DFT results

gas-phase dissociative electron attachment e⁻ + SiHMe → SiMe⁻ + H
functional: CCSD(T)//ωB97X-D3(BJ)
remark: not checked against measurements
reaction threshold energy from thermochemistry at 0 K: 2.39 eV

gas-phase dissociative ionization e⁻ + tfac → CH3C(O)CHCCF3 + O⁺ + 2 e⁻, parent molecule: the neutral radical of the trifluoroacetylacetonato ligand
functional: ωB97M-V//ωB97X-D3(BJ)
remark: not checked against measurements
reaction threshold energy from thermochemistry at 0 K: 19.31 eV

gas-phase ion-pair formation e⁻ + TMCTS → C3H13O4Si4⁺ (SMILES C[SiH]1O[SiH]O[SiH](C)O[SiH](C)O1) (rearranged) + CH3⁻ + e⁻, parent molecule: 2,4,6,8-tetramethylcyclotetrasiloxane
functional: PBE0-D3(BJ)//ωB97X-D3(BJ)
remark: not checked against measurements
reaction threshold energy from thermochemistry at 0 K: 9.55 eV

polar dissociation of an isolated BH(OH2) molecule to BH⁻ and H2O⁺ by electron impact
functional: CCSD(T)//ωB97X-D3(BJ)
remark: not checked against measurements; a structure keeps a stray imaginary mode; the neutral has a lower form
reaction threshold energy from thermochemistry at 0 K: 12.65 eV

the gas-phase dissociative ionization e⁻ + CH3CHF2 → CH3CF2 + H⁺ + 2 e⁻, parent molecule: 1,1-difluoroethane
functional: PBE0-D3(BJ)//ωB97X-D3(BJ)
reaction threshold energy from thermochemistry at 0 K: 17.71 eV

HOSFO + O⁺ + 2e⁻ channel in the electron ionization of gas-phase FSO3H, parent molecule: fluorosulfonic acid
functional: CCSD(T)//ωB97X-D3(BJ)
remark: not checked against measurements
reaction threshold energy from thermochemistry at 0 K: 17.83 eV

the gas-phase dissociative ionization e⁻ + SiF(OEt) → Si(OEt)⁺ + F + 2 e⁻
functional: r2SCAN-D4//ωB97X-D3(BJ)
remark: not checked against measurements
reaction threshold energy from thermochemistry at 0 K: 12.64 eV

the gas-phase dissociative electron attachment e⁻ + FeI2(CO) → FeI(CO) + I⁻
functional: r2SCAN-D4//ωB97X-D3(BJ)
remark: not checked against measurements
reaction threshold energy from thermochemistry at 0 K: -0.90 eV